| Compound | Space group | System | Method | Remark | Result |
|---|---|---|---|---|---|
| hexagonal tantalum arsenide | P6₃mc | - | PBE | - | mean density of states in a window of roughly ±0.2 eV centred on E_F 1.170 states/eV per atom; mean magnitude of the group velocity on the Fermi surface 3.656 10⁵ m/s |
| TaPtS4 | P2/m | at 1 GPa | LDA | - | mean density of states in a window of roughly ±0.2 eV centred on E_F 0.552 states/eV per atom |
| rhombohedral Hf₄NbN₅ | R-3m | in the unit cell of Ti₄NbN₅ | r2SCAN | - | mean density of states in a window of roughly ±0.2 eV centred on E_F 0.277 states/eV per atom |
| WHfO4 | Cmmm | +2.4% biaxial strain in the (001) plane | WC | - | mean density of states in a window of roughly ±0.2 eV centred on E_F 0.701 states/eV per atom |
| hexagonal HfNbN₂ | P-6m2 | in the unit cell of TiNbN₂ | PBE | - | mean density of states in a window of roughly ±0.2 eV centred on E_F 0.336 states/eV per atom; mean magnitude of the group velocity on the Fermi surface 3.888 10⁵ m/s |
| L12 LuAl₃ | - | - | PBEsol | - | mean density of states in a window of roughly ±0.2 eV centred on E_F 0.339 states/eV per atom |
| cubic La₂TiMnO₆ | Fm-3m | - | PBEsol | - | mean density of states in a window of roughly ±0.2 eV centred on E_F 0.285 states/eV per atom; degree of spin polarisation around E_F -94.55 %; maximum spin magnetic moment on a single atom 1.129 Bohr magnetons |
| rhombohedral CoNi₂Cu | R3m | - | PBEsol | - | mean density of states in a window of roughly ±0.2 eV centred on E_F 1.030 states/eV per atom; mean magnitude of the group velocity on the Fermi surface 2.979 10⁵ m/s; degree of spin polarisation around E_F -64.01 %; maximum spin magnetic moment on a single atom 1.605 Bohr magnetons; direction-averaged Drude plasma frequency 6.038 eV; free-carrier plasma energy in the ab plane 6.314 eV |
| monoclinic PtNiGeSi | Pm | - | WC | - | mean density of states in a window of roughly ±0.2 eV centred on E_F 0.260 states/eV per atom |
| trigonal PtVCSn | P3m1 | pressurized to 12 GPa | PBE | - | mean density of states in a window of roughly ±0.2 eV centred on E_F 0.601 states/eV per atom |
| tetragonal Y₂PtZn | P4/mmm | (001)-plane biaxial strain: -0.5% | BLYP | - | mean density of states in a window of roughly ±0.2 eV centred on E_F 0.617 states/eV per atom; mean magnitude of the group velocity on the Fermi surface 4.502 10⁵ m/s; E_strained − E_unstrained 0.597 meV per atom; direction-averaged in-plane stress σ_ip (positive for tension) -0.750 GPa |
| rhombohedral Ga₂B₃N₄As | R3m | (0001)-plane biaxial strain: +2.4% | r2SCAN | - | mean density of states in a window of roughly ±0.2 eV centred on E_F 0.117 states/eV per atom |
| monoclinic TaVS₅ | Pm | pressurized to 3 GPa | PBE | - | mean density of states in a window of roughly ±0.2 eV centred on E_F 0.446 states/eV per atom; maximum spin magnetic moment on a single atom 0.000 Bohr magnetons |
| trigonal ReWS₂Se₂ | P3m1 | pressurized to 1.5 GPa | SCAN | - | mean density of states in a window of roughly ±0.2 eV centred on E_F 0.429 states/eV per atom |
| trigonal Cu₂CdSnO₄ | P-3m1 | - | PW91 | - | mean density of states in a window of roughly ±0.2 eV centred on E_F 0.568 states/eV per atom; maximum spin magnetic moment on a single atom 0.000 Bohr magnetons |
| LaNdBi2 | R-3m | +3% biaxial strain in the (0001) plane | PBE | - | mean density of states in a window of roughly ±0.2 eV centred on E_F 1.540 states/eV per atom; mean magnitude of the group velocity on the Fermi surface 1.142 10⁵ m/s; degree of spin polarisation around E_F 83.59 %; maximum spin magnetic moment on a single atom 3.127 Bohr magnetons; E_strained − E_unstrained 14.12 meV per atom; direction-averaged in-plane stress σ_ip (positive for tension) 1.430 GPa |
| tetragonal WTiO₄ | I-4m2 | (001)-plane biaxial strain: +3% | r2SCAN | - | mean density of states in a window of roughly ±0.2 eV centred on E_F 0.414 states/eV per atom; E_strained − E_unstrained 38.74 meV per atom; direction-averaged in-plane stress σ_ip (positive for tension) 17.58 GPa |
| triclinic In₂Ga₂N₃Sb | P1 | - | PBE | - | mean density of states in a window of roughly ±0.2 eV centred on E_F 0.212 states/eV per atom |
| rhombohedral ordered In₀.₅Ga₀.₅As | R-3m | (0001)-plane biaxial strain: +1.6% | PBEsol | - | mean density of states in a window of roughly ±0.2 eV centred on E_F 0.556 states/eV per atom; mean magnitude of the group velocity on the Fermi surface 7.731 10⁵ m/s |
| NbWS3Te | P3m1 | +3% biaxial strain in the (0001) plane, other dimensions held | PBE | - | mean density of states in a window of roughly ±0.2 eV centred on E_F 0.744 states/eV per atom |
| tetragonal BaSrRuO₄ | I4mm | (001)-plane biaxial strain: +2% | r2SCAN | - | mean density of states in a window of roughly ±0.2 eV centred on E_F 0.606 states/eV per atom |
| hexagonal SbTaSe₄ | P-6m2 | (0001)-plane biaxial strain: -3% | rev-vdW-DF2 | - | mean density of states in a window of roughly ±0.2 eV centred on E_F 0.665 states/eV per atom; E_strained − E_unstrained 21.53 meV per atom; direction-averaged in-plane stress σ_ip (positive for tension) -4.713 GPa |
| rutile vanadium dioxide | P4₂/mnm | +1% biaxial strain parallel to (001), zero out-of-plane strain | PBEsol | doubtful | mean density of states in a window of roughly ±0.2 eV centred on E_F 0.802 states/eV per atom; E_strained − E_unstrained 2.942 meV per atom; direction-averaged in-plane stress σ_ip (positive for tension) 5.474 GPa |
| orthorhombic ZrTaSi₄ | F222 | in the unit cell of TiTaSi₄ | SCAN | - | mean density of states in a window of roughly ±0.2 eV centred on E_F 0.182 states/eV per atom |